DFT (r2SCAN) run on MgPd6Ag5 (Cmmm) finished: atomic volume = 15.9 Å3/atom